DFT results

Crystal	Space group	Theory	Remark	Highest-frequency Γ mode without LO–TO splitting [cm^-1]
Cu1 Fr1 O1	Cmcm	DFT (PBEsol)	without LO-TO splitting	617
Y5CN4	R-3m	PET-OMat-S (machine-learned potential)	without LO-TO splitting	532
Ca2 Ga6 Y1	P6/mmm	DFT-LDA	without LO-TO splitting	256
Al2 Cu1 Ir1 Ru2	P4/mmm	DFT (PBEsol)	without LO-TO splitting	387
TeP2O6F2	P-3	SevenNet-l3i5+D3(BJ) (machine-learned potential)	without LO-TO splitting	998
Nb1 Sb1 Ti2	P4/mmm	DFT (PBEsol)	without LO-TO splitting	257
SrZnO2	R-3m	MACE-MPA-0+D3(BJ) (machine-learned potential)	without LO-TO splitting	736
Br6 Sn1 Zr1	R-3	PET-OMat-S (machine-learned potential)	without LO-TO splitting	191
Au1 Nb1	P4/mmm	PET-OMat-S (machine-learned potential)	without LO-TO splitting	176
Ag4 Au3 Mg2	C2/m	DFT (PBEsol)	without LO-TO splitting	238
Sr5CaZn4	P4/mmm	PET-OMAD-S (machine-learned potential)	without LO-TO splitting	129
ordered Hf0.2Ti0.8N	I4/mmm	DFT (PBEsol)	without LO-TO splitting	635
Al3 Fe1 La3 Si2	P-62m	PET-OMat-S (machine-learned potential)	without LO-TO splitting	289
Au5 Hf1	C2/m	PET-OMAD-S (machine-learned potential)	without LO-TO splitting	146
Ag1 As1 In2 Se2	I-4m2	GAM	without LO-TO splitting	197
Al1 Mn3 Nb2	P63/mmc	SevenNet-0 (machine-learned potential)	without LO-TO splitting	337
Ir1 La1 Zn1	Pnma	PET-OMAD-S (machine-learned potential)	without LO-TO splitting	173
ScPdNiGa	F-43m	SevenNet-l3i5 (machine-learned potential)	without LO-TO splitting	199
Ca1 Ir1 Sr2	Pnma	PET-OMat-S (machine-learned potential)	without LO-TO splitting	204
Hg1 P1 Sb1 Sn3	P21/m	SevenNet-l3i5 (machine-learned potential)	without LO-TO splitting	194
Mg4 Ni1 Rh1	I422	DFT (PBEsol)	without LO-TO splitting	311
Al3 Co4 Ta1	I4/mmm	PET-OMat-S (machine-learned potential)	without LO-TO splitting	362
Cu1 Rh3	P-6m2	PET-MAD-S 1.6 (machine-learned potential)	without LO-TO splitting	246
Cl1 O4 P1 U1	Cmcm	DFT (PBEsol)	without LO-TO splitting	1039
Ga3 Nb4 V1	I4/mcm	MACE-MPA-0 (machine-learned potential)	without LO-TO splitting	293
Ga2 In2 Mg1	P4/mbm	PET-MAD-S 1.6 (machine-learned potential)	without LO-TO splitting	222
Hg3SSe2	Cc	DFT (PBEsol)	without LO-TO splitting	259
SrGaTaO5	C2/c	MACE-MPA-0+D3(BJ) (machine-learned potential)	without LO-TO splitting	884
Rb2NaP	P63/mmc	DFT (PBEsol)	without LO-TO splitting	169
PtNiCu6	C2/m	DFT (PBEsol)	without LO-TO splitting	259
ordered InSe0.75S0.25	Pm	PET-MAD-S 1.6+D3(BJ) (machine-learned potential)	without LO-TO splitting	303
La3Bi7	Cmmm	DFT (PBEsol)	without LO-TO splitting	114